DFT results

formula & system & theory & remark & result \\
\hline
O vacancy in the interface region of SiO2 on relaxed Si0.25Ge0.75(001) & 5.4 Å into the amorphous SiO2 from interface 1, total charge 0, reaction: Si-Si + H2 → Si-H + H-Si & r2SCAN & one path at one site in one model; may include a change elsewhere in the stack; not checked against measurements & forward energy barrier 2.14 eV; back-reaction barrier, E_b,rev 3.20 eV; E_FS − E_IS -1.06 eV \\
V_N defect in the interface region of Al2O3 on Al0.25Ga0.75N(0001) & 4.0 Å into the Al0.25Ga0.75N from interface 1, the Ga face, (0001), of Al0.25Ga0.75N against Al2O3, total charge +1, reaction: the N vacancy + H2 → 2 H on its cations & r2SCAN & one path at one site in one model; the H2 is bound to the site; the start was held apart, and is no minimum; a doubtful saddle; no saddle lies above both ends; not checked against measurements & forward energy barrier 0.00 eV \\
oxygen vacancy near the GeO2/Ge(001) interface & 5.1 Å into the amorphous GeO2 from interface 2, total charge +1, reaction: among the atoms of Ge-H-Ge, a step that breaks Ge-H and forms O-H & r2SCAN & one path at one site in one model; a more direct path may be much lower; more than one step, with one saddle converged; not checked against measurements & forward energy barrier 2.42 eV; back-reaction barrier, E_b,rev 2.20 eV \\
V_O near the SiO2/Si0.5Ge0.5(001) interface, Si0.5Ge0.5 strained to Si & 0.9 Å into the Si0.5Ge0.5 from interface 1, total charge 0, reaction: Si-Si + HCl → Si-Cl + H-Si & r2SCAN+rVV10 & one path at one site in one model; not checked against measurements & forward energy barrier 0.51 eV; back-reaction barrier, E_b,rev 1.81 eV; E_FS − E_IS -1.30 eV \\
C dangling bond back-bonded to three Si atoms near the interface of SiO2 on the polar faces of 4H-SiC (model 2) & 0.8 Å into the 4H-SiC from interface 2, the C face, (000-1), of 4H-SiC against SiO2, total charge 0, reaction: C• + H2 → C-H + H & RPBE & one path at one site in one model; no saddle lies above both ends; the same calculation in HSE06 missed its lab check & forward energy barrier 0.00 eV; back-reaction barrier, E_b,rev 0.16 eV \\
intact Ga–O bond close to the SiO2/polar-face GaN interface & 0.0 Å into the GaN from interface 1, the Ga face, (0001), of GaN against SiO2, total charge 0, reaction: Ga-O + H2 → Ga-H + H-O & r2SCAN & one path at one site in one model; an end point may not be fully relaxed; not checked against measurements & forward energy barrier 0.11 eV; back-reaction barrier, E_b,rev 0.94 eV; E_FS − E_IS -0.83 eV \\
HfO2/SiO2 on Si(110) & Si dangling bond (backed by three Si, a centre of the Pb family) near the interface, 0.6 Å into the Si from interface 4, the lower (110) face of Si against SiO2, total charge 0, reaction: Si• + H2 → Si-H + H & r2SCAN+rVV10 & one path at one site in one model; the released atom ends up bonded, not free; the same calculation in HSE06 missed its lab check & forward energy barrier 0.88 eV; back-reaction barrier, E_b,rev 0.83 eV; E_FS − E_IS 0.05 eV \\
regular Hf–O bond near the HfO2/Si(001) interface & 1.7 Å into the amorphous HfO2 from interface 1, the upper (001) face of Si against HfO2, total charge 0, reaction: Hf-O + NH3 → Hf-NH2 + H-O & RPBE & one path at one site in one model; the bonds that change differ from those named; not checked against measurements & forward energy barrier 1.61 eV; back-reaction barrier, E_b,rev 0.48 eV; E_FS − E_IS 1.13 eV \\